| formula | symmetry | system | functional | remark | ionization potential [eV] |
|---|---|---|---|---|---|
| Ga1 In1 Se2 | Cm, no. 8 | isolated sheet, 3 layers thick | HSE06@PBE | doubtful | 5.43 |
| Ge1 O4 Sn1 | Cmmm, no. 65 | (010) surface plane, 13.3 Å slab | PBEsol | - | 7.49 |